Simulation summary

HSE06 gives a neutral vacant As site (next to 6 Rh and 3 Ti) in trigonal AsRhTi [P31m, No. 157] (27-atom host supercell) an electronic DOS in a window of about ±0.4 eV centered on the Fermi energy of 0.508 states/eV per atom.
PBEsol gives Sr2Ag4ZnSn3 [P-4m2] an electronic DOS in a window of about ±0.4 eV centered on the Fermi energy of 0.447 states/eV per atom.
r2SCAN gives tetragonal Co4Sc2TiZr [P4/mmm, No. 123] (remark: doubtful) an electronic DOS in a window of about ±0.4 eV centered on the Fermi energy of 0.399 states/eV per atom, a spin polarisation of the electronic states near the Fermi level of 51.52 %, a highest spin moment of any atom of 1.281 Bohr magnetons and a mixing energy relative to ScTiCo2 and ScZrCo2 in the Fm-3m structure of 10.00 meV per atom.
PBEsol predicts that trigonal Al3Cu2NiY3 [P31m, No. 157] has an electronic DOS in a window of about ±0.4 eV centered on the Fermi energy of 0.741 states/eV per atom.
r²SCAN+rVV10 gives a neutral Pd interstitial in La2Pd3NiGa2 [P3m1] (32-atom cell) (remark: doubtful: a label or description may not fit the structure that was computed) an electronic DOS in a window of about ±0.4 eV centered on the Fermi energy of 0.567 states/eV per atom.
TM predicts that neutral S on the Se site in orthorhombic S6Se2VW3 [Imm2, No. 44] (24-atom host supercell) has an electronic DOS in a window of about ±0.4 eV centered on the Fermi energy of 0.304 states/eV per atom.
HSE06 gives orthorhombic Al3Cu2NiScY2 [Amm2, No. 38] an electronic DOS in a window of about ±0.4 eV centered on the Fermi energy of 0.560 states/eV per atom.
HSEsol predicts that rhombohedral Al3GaPSb3 [R3m, No. 160] has an electronic DOS in a window of about ±0.4 eV centered on the Fermi energy of 0.033 states/eV per atom.
PBEsol gives tetragonal Fe5Sn7 [I4mm, No. 107] an electronic DOS in a window of about ±0.4 eV centered on the Fermi energy of 0.760 states/eV per atom, a spin polarisation of the electronic states near the Fermi level of -44.41 % and a highest spin moment of any atom of 1.780 Bohr magnetons.
rMGGAC predicts that orthorhombic chromium dioxide [Pnma, No. 62] has an electronic DOS in a window of about ±0.4 eV centered on the Fermi energy of 0.333 states/eV per atom, a spin polarisation of the electronic states near the Fermi level of 99.99 % and a highest spin moment of any atom of 2.282 Bohr magnetons.
r2SCAN predicts that neutral Zn on the In site in cubic InRhZnZr [F-43m, No. 216] (32-atom host supercell) has an electronic DOS in a window of about ±0.4 eV centered on the Fermi energy of 0.440 states/eV per atom.
PBEsol gives La at the Y position (site 3 of 3) in trigonal MgY2Zn3 [P-3m1, No. 164] (1/12 substitution) an electronic DOS in a window of about ±0.4 eV centered on the Fermi energy of 0.527 states/eV per atom.